Calculations on TiW2MoSe4Te3S in Pm with HSEsol yield a computed E_gap of 0.00 eV. With DFT (LDA), we obtain for a sheet of SnGeSe2 in Pmc21 (layer number N = 1) a computed E_gap of 0.96 eV. With DFT-r2SCAN, we obtain for cristobalite-type GeO2 in P41212 a computed E_gap of 3.88 eV. Measurements on GeO2 (amorphous) find an optical gap of 5.63 eV. Calculations on a sheet of ZrV2O6H2 in P-3m1 (2 layers) with HSE03 yield a computed E_gap of 3.97 eV. With revTPSS, we obtain for NaSc3HgSb4 in P-43m a computed E_gap of 0.41 eV. With GLLB-SC, we obtain for the (110) surface plane of ZnTe (d_slab = 4.4 Å) a computed E_gap of 3.55 eV. In experiments on bulk ZnTe (cubic, F-43m), the band gap is 2.26 eV (300 K). Calculations on a sheet of Ge4TeS3 with DFT-PBEsol yield a computed E_gap of 1.15 eV. With DFT-r2SCAN, we obtain for the (11-20) surface plane of AgAl in P-6m2 (d_slab = 8.8 Å) a computed E_gap of 0.00 eV.